Simulation summary

At the PBE level, a sheet of HfTiS2Se2 shows an IP of 5.50 eV.
At the PBEsol level, a sheet of SnGeBi4Te8 (-1% uniaxial strain along a shortest lattice vector) shows an IP of 4.86 eV.
At the PBE+D3(BJ) level, a sheet of boron arsenide (BAs) shows an IP of 4.90 eV.
According to PBEsol, a sheet of BiSbS3 (-1.5% uniaxial strain in its plane, at right angles to a shortest lattice vector) (remark: doubtful) has an IP of 5.99 eV.
According to HSE06, a sheet of antimony triselenide (Sb2Se3) (-1% biaxial strain in its plane) has an IP of 5.53 eV.
According to PBE, a sheet of MoSTe (-2% biaxial strain in its plane) (remark: doubtful) has an IP of 4.48 eV.
At the PBEsol level, a sheet of tungsten diselenide (WSe2) (on the lattice of WS2) shows an IP of 5.03 eV.
According to PBEsol, a sheet of tin(IV) selenide (SnSe2) has an IP of 5.98 eV.
At the PBE+U level, a sheet of CdNiCl4 shows an IP of 7.83 eV.
At the revPBE level, a sheet of ZrPtS4 (+1.6% uniaxial strain along a shortest lattice vector) shows an IP of 5.97 eV.
At the r²SCAN level, a sheet of GeSSe (remark: doubtful) shows an IP of 6.12 eV.
According to r²SCAN+D3(BJ), a sheet of SnSSe (+6% biaxial strain in its plane) (remark: doubtful) has an IP of 6.82 eV.
At the HSE06 level, a sheet of stannous oxide (SnO) (remark: doubtful: this k-mesh is coarse for a metal) shows an IP of 6.09 eV.
According to r²SCAN, a sheet of boron nitride (BN) (+0.75% biaxial strain in its plane) has an IP of 6.07 eV.
At the HSE06@PBE level, a sheet of PbSO4 (on the lattice of SnSO4) shows an IP of 9.23 eV.
According to HSE03, a sheet of Pb2SSe (remark: doubtful) has an IP of 4.66 eV.
At the LDA level, a sheet of zirconium nitride chloride (ZrNCl) (+1.5% uniaxial strain in its plane, at right angles to a shortest lattice vector) shows an IP of 6.96 eV.
At the PBE level, a sheet of SnGeSc4Se4Te4 (remark: doubtful) shows an IP of 4.93 eV.
At the r²SCAN level, a sheet of tungsten disulphide (WS2) shows an IP of 5.92 eV.
At the PBEsol+D3(BJ) level, a sheet of bismuth(III) sulfide (Bi2S3) (+1% biaxial strain in its plane) shows an IP of 5.87 eV.
According to MS2, a sheet of lead monoxide (PbO) has an IP of 4.85 eV.
According to PBEsol, a sheet of AsSbSTe2 has an IP of 4.78 eV.
At the r²SCAN level, a sheet of SnCdSe2 (remark: doubtful) shows an IP of 5.71 eV.
According to PBE, a sheet of gallium(II) selenide (GaSe) (on the lattice of GaTe) has an IP of 5.69 eV.
At the LDA level, a sheet of Sn4S5Se3 (remark: doubtful) shows an IP of 6.25 eV.
According to PBEsol, a sheet of indium monoselenide (InSe) has an IP of 6.01 eV.
At the PBE level, a sheet of PbSnCl4 (+4% uniaxial strain along a shortest lattice vector, other dimensions held) shows an IP of 6.79 eV.
At the rSCAN level, a sheet of SnGeSb4Te8 (remark: doubtful) shows an IP of 5.28 eV.
At the r²SCAN+D3(BJ) level, a sheet of ScSbSe2Te (remark: doubtful) shows an IP of 4.86 eV.
At the LDA level, a sheet of V2O5 (+3% uniaxial strain along a shortest lattice vector) shows an IP of 9.03 eV.
At the PBE level, a sheet of BiScSeTe2 (+1.2% uniaxial strain along a shortest lattice vector) shows an IP of 5.36 eV.
At the HSE06@PBE level, a sheet of WMoSe3Te (-0.75% uniaxial strain along a shortest lattice vector) (remark: doubtful) shows an IP of 5.38 eV.